First-principles data

- TlLi in Pm-3m, r2SCAN structure: PBEsol + Boltzmann transport with a constant mean free path (remark: not checked against measurements) transverse orbital magnetoresistance Δρ/ρ (averaged over three axes, with field times mean free path at 100 T nm) 0.99 %, transverse orbital magnetoresistance Δρ/ρ (averaged over three axes, with field times mean free path at 1000 T nm) 28 %, longitudinal orbital magnetoresistance Δρ/ρ (averaged over three axes, with field times mean free path at 100 T nm) 0.59 %, longitudinal orbital magnetoresistance Δρ/ρ (averaged over three axes, with field times mean free path at 1000 T nm) 16 %